Calculated properties

Experimentally, BiAlO3 (perovskite, R3c) has a density of 8.201 g/cm³ (from unit-cell volume). r²SCAN gives BiAlO3 in No. 167 a density of 8.77 g/cc.

r²SCAN predicts that ZrPd4Zn5 in No. 123 (remark: elastically unstable) has a density of 9.48 g/cc.

r²SCAN predicts that Cu3V2O9(O2) in No. 12 has a density of 3.56 g/cc.

r²SCAN+rVV10 gives FeC6N2H4Br2 in No. 26 a density of 2.48 g/cc.

r²SCAN+rVV10 gives AuRuF6 in No. 12 a density of 6.37 g/cc.

r²SCAN+U+rVV10 gives CrN6H18I7 in No. 12 a density of 3.48 g/cc.

r²SCAN gives Zr8ON2 in C2/m a density of 6.66 g/cc.

r²SCAN+rVV10 gives C12H8N2O5 in No. 15 a density of 1.61 g/cc.

r²SCAN+rVV10 predicts that C4H10CuIN2 in No. 12 has a density of 2.64 g/cc.

r²SCAN+U predicts that NiAu2ScO6 in No. 15 has a density of 7.93 g/cc.

r²SCAN+rVV10 predicts that SrPbSiS4 in No. 11 has a density of 4.45 g/cc.

r²SCAN gives Ca2AlTiO6 in C2/m a density of 3.87 g/cc.

r²SCAN gives Ag3TiF8 in No. 21 (remark: elastically unstable) a density of 4.21 g/cc.

r²SCAN predicts that EuCuTeF in P4/nmm has a density of 7.43 g/cc.

r²SCAN+rVV10 predicts that SrCuBiAs in No. 129 has a density of 7.26 g/cc.

r²SCAN predicts that Ca2Pt4AlGe3 in P-4m2 (remark: elastically unstable) has a density of 9.90 g/cc.